When AlH6LiRb2 (space group Fm-3m) is calculated with r2SCAN+rVV10, the magnetic moment is 0.0 μ_B/atom.
We ran r2SCAN+rVV10 on BaMg2Sb2 (space group P-3m1) and found that its magnetic moment is 0.0 μ_B/atom.
When AlBaGeH (space group P3m1) is calculated with r²SCAN, the magnetic moment is 0.0 μ_B/atom.
When Dy2Rh2CdBi2 (space group P-4m2) is calculated with GGA-PBEsol (remark: 4f moments left out), the magnetic moment is 0.0 μ_B/atom.
We ran r2SCAN+rVV10 on PaON (space group P4/nmm) and found that its magnetic moment is 0.0 μ_B/atom.
When AgTeTl (space group P4/nmm) is calculated with r²SCAN, the magnetic moment is 0.0 μ_B/atom.
When MgCuGa (space group P4/nmm) is calculated with r²SCAN, the magnetic moment is 0.0 μ_B/atom.
We ran r²SCAN on GaS6Y3 (space group Cmc21) and found that its magnetic moment is 0.0 μ_B/atom.